{"formula": "monoclinic Na2SrMnV2O8", "sg": "P21/c, No. 14", "case": "element: O", "xc": "r²SCAN+U", "binding energy of the loosest O atom [eV]": 5.14, "volume that the loosest O atom takes up [Å³]": -3.6, "change of the cell's net moment with one O atom removed [μB]": -2}